DFT results

At the r2SCAN with independent particles and HSE06's gap, where absorption reaches 1 per μm level, T2-MgAl2C2 (gap: HSE06, wavelength: 589, thickness: 500) (remark: by direct transitions alone, 1.34 eV above the indirect gap) shows an optical absorption edge taken at α = 1 μm⁻¹ of 3.84 eV.
According to DFT-HSE06, Bi2TaSbO8 [P-1] has an ε_inf of 4.78, a wavenumber of the lowest optical phonon at the Γ point of 65 cm^-1 and a frequency of the highest optical mode at the Γ point (LO–TO splitting included) of 870 cm^-1.
According to DFT-r2SCAN, TbAgTe2 [P212121, No. 19] has a density ρ of 7.20 g/cm3 and an energy relative to competing phases of 13 meV/atom.
At the isotropic Eliashberg theory in r2SCAN level, Pd2GaSi [Fm-3m] shows a superconducting critical temperature T_c (isotropic Migdal–Eliashberg, r2SCAN) of 5.1 K.
At the DFT-PBEsol level, RbNaTa2O6 [Pmm2, No. 25] shows a volume of 12.7 Å3/atom.
According to DFT-r2SCAN, ordered Cd0.5Zn0.5S [I-42d, No. 122] has a density ρ of 4.51 g/cm3, an energy relative to competing phases of 8 meV/atom and a cohesion energy of 3.00 eV/atom.
According to DFT-HSE06, Rb2SiAs2 [Ibam, No. 72] has a theoretical minimum vertical gap between the valence and conduction bands of 2.19 eV.
At the DFT-r2SCAN level, Mg2InSbO6 [R3, No. 146] shows a Brillouin figure (n⁷p²/ρv)_max of 31.3 10⁻⁹ m² s/kg, a pressure coefficient of the mean refractive index of -2.75 10⁻³ per GPa, a stress-optical constant C_max of 3.5 per TPa and a maximum acousto-optic figure of merit M_2 for longitudinal waves of 1.50 10⁻¹⁵ s³/kg.
According to DFT-PBEsol, MgIr4Al3 [Im-3m, No. 229] has a heat of formation of -0.82 eV/atom.
According to DFT-r2SCAN, CaGeSb2 [P4/mmm, No. 123] has a density ρ of 5.86 g/cm3, an energy relative to competing phases of 262 meV/atom, a cohesion energy of 3.05 eV/atom and an electronic DOS g(E_F) of 0.56 per eV per atom.
At the DFT-r2SCAN level, LiNi2Al3 [P-3m1] shows a volume of 12.1 Å3/atom.
At the r2SCAN+rVV10 level, Si3Cl4F6 [P-1, No. 2] shows a magnetic moment per atom of 0.00 μ_B/atom.
At the DFT-r2SCAN level, Lu3InO6 [R-3, No. 148] shows a magnetic moment per atom of 0.00 μ_B/atom.
At the r2SCAN+rVV10 level, Y4CdCl12 [C2/m, No. 12] shows a theoretical Kane energy E_P of the lowest direct interband transition of 0.04 eV.
At the at 0 K, r2SCAN level, AlVO4 [I-4, No. 82] shows a maximum r_ij^S of 2.76 pm/V, a highest clamped EO figure of merit n³r of 10.8 pm/V and a constant-strain n³r normalised by the permittivity along the field for the most favourable direction of 2.41 pm/V.
At the DFT-r2SCAN level, Li2CeBr4Cl2 [C2/m, No. 12] shows a magnetic moment per atom of 0.00 μ_B/atom.
According to DFT-r2SCAN, SrPt [P63/mmc] has a solar-weighted absorptance of a planar surface of 56 %, a plasmonic FOM (−Re ε/Im ε) at 633 nm of 0.00, a reflectance R at λ = 633 nm of 34 % and a T_vis (daylight, 10 nm thick film) of 60 %.
According to DFT-r2SCAN, RuBe2Ga [Fm-3m, No. 225] has a heat of formation of -0.10 eV/atom.
At the DFT-r2SCAN level, LaMgNSe [P3m1] shows a total (electronic + ionic) dielectric constant of 15.9.
According to DFT-r2SCAN, K2Na(BF4)F2 [I-42m, No. 121] has a magnetic moment per atom of 0.00 μ_B/atom.
According to r2SCAN+rVV10, LaCu2Si2 [I4/mmm, No. 139] has a magnetic moment per atom of 0.00 μ_B/atom.
At the r2SCAN+rVV10 level, TlBiCl4 [P2/c, No. 13] shows a density ρ of 4.96 g/cm3 and a cohesion energy of 2.92 eV/atom.
At the DFT-r2SCAN level, ScHfAl [P63/mmc, No. 194] shows a density ρ of 6.82 g/cm3, a cohesion energy of 4.96 eV/atom and an electronic DOS g(E_F) of 1.125 per eV per atom.
At the r2SCAN, of the electrons alone, at long wavelengths level, RbCaIrH6 [P3m1] shows a refraction index of 1.790 and a linear birefringence of 0.166.